Crystal; Space group; Case; Theory; Remark; Result
MoRuAl intermetallic; I4mm, #107; (110) surface, 4.2 Å film; BEEF-vdW; -; E_vac − E_F 4.81 eV
SbAlTe3; P21/m, #11; -; hybrid DFT (HSE06); doubtful: the gap is so narrow that the bands may be inverted; hole effective mass m_h* harmonically averaged over directions 0.551 m_e
Ca2Ni intermetallic; Pnma, #62; -; DFT (PBEsol); -; enthalpy of formation -0.11 eV atom⁻¹
VIr2Te4Se2; Cm; -; PBEsol+DMFT; -; "largest long-lived d-shell local moment in the paramagnetic state 2.276 μ_B; instantaneous d-shell moment (maximum over sites) 2.703 μ_B"